First-principles data

| Crystal | Theory | Remark | Result | expt. |
|---|---|---|---|---|
| CdSe/CdS0.125Se0.875 on InP(110) | HSE06+SOC | - | conduction band step from the first layer to the second layer 0.002 eV; valence band step from the second layer to the first layer 0.080 eV; theoretical band gap of the first layer 1.296 eV; theoretical band gap of the second layer 1.378 eV | - |
| Si1−xGex (x = 0.25)–Si1−xGex (x = 0.375) heterointerface on Si0.75Ge0.25(001) | HSE06+SOC | - | conduction band step from the first layer to the second layer 0.081 eV; valence band step from the second layer to the first layer -0.126 eV; theoretical band gap of the first layer 1.020 eV; theoretical band gap of the second layer 0.976 eV | - |
| InxGa1−xP (x = 0.125)–AlP heterointerface on AlP(001) | HSE06+SOC | - | conduction band step from the first layer to the second layer -0.558 eV; valence band step from the second layer to the first layer 0.644 eV; theoretical band gap of the first layer 2.164 eV; theoretical band gap of the second layer 2.250 eV | - |
| InP–InAs1−xPx (x = 0.8125) heterointerface on GaP0.3125Sb0.6875(001) | HSE06+SOC | - | conduction band step from the first layer to the second layer -0.084 eV; valence band step from the second layer to the first layer -0.115 eV; theoretical band gap of the first layer 1.362 eV; theoretical band gap of the second layer 1.163 eV | - |
| InxGa1−xAs (x = 0.4375)–InxAl1−xAs (x = 0.25) heterointerface on InP(001) | HSE06+SOC | - | conduction band step from the first layer to the second layer 0.782 eV; valence band step from the second layer to the first layer 0.344 eV; theoretical band gap of the first layer 0.627 eV; theoretical band gap of the second layer 1.753 eV | - |
| β-(AlxGa1−x)2O3 (x = 0.25)–β-(AlxGa1−x)2O3 (x = 0.625) heterointerface on β-Al1.25Ga0.75O3(001) | a dielectric-dependent hybrid+SOC | - | conduction band step from the first layer to the second layer 0.817 eV; theoretical band gap of the first layer 5.703 eV; theoretical band gap of the second layer 6.701 eV | - |
| KTaO3–BaxCa1−xSnO3 (x = 0.5) heterointerface on SrZr0.5Sn0.5O3(001) | a dielectric-dependent hybrid+SOC | this method failed a lab check: barrier for electrons | conduction band step from the first layer to the second layer -0.255 eV | - |
| AlSb–InAs heterointerface on GaSb(110) | HSE06+SOC | - | conduction band step from the first layer to the second layer -1.421 eV; valence band step from the second layer to the first layer 0.241 eV; theoretical band gap of the first layer 1.433 eV; theoretical band gap of the second layer 0.253 eV | the interface of AlSb with InAs: conduction band offset 1.35 eV (in size), valence band offset 0.18 eV (in size, film, strained InAs grown on AlSb, X-ray photoemission spectroscopy) |
| GaAs0.5625P0.3125Sb0.125/Zn0.1875Cd0.3125Mg0.5S on Ge(110) | HSE06+SOC | this method failed a lab check: barrier for electrons | conduction band step from the first layer to the second layer -0.110 eV | - |
| Ba0.5Pb0.5Hf0.25Ti0.75O3–PbTiO3 heterointerface on PbTiO3(001) | a dielectric-dependent hybrid+SOC | this method failed a lab check: barrier for electrons | conduction band step from the first layer to the second layer 0.018 eV | - |
| InAs–InxAl1−xAs (x = 0.6875) heterointerface on InP(001) | HSE06+SOC | - | conduction band step from the first layer to the second layer 0.438 eV; valence band step from the second layer to the first layer 0.246 eV; theoretical band gap of the first layer 0.319 eV; theoretical band gap of the second layer 1.003 eV | - |
| ZnxMg1−xSe (x = 0.1875)–Zn0.125Cd0.875S0.5625Se0.4375 heterointerface on InP(110) | HSE06+SOC | - | conduction band step from the first layer to the second layer -0.978 eV; valence band step from the second layer to the first layer -0.442 eV; theoretical band gap of the first layer 3.213 eV; theoretical band gap of the second layer 1.793 eV | - |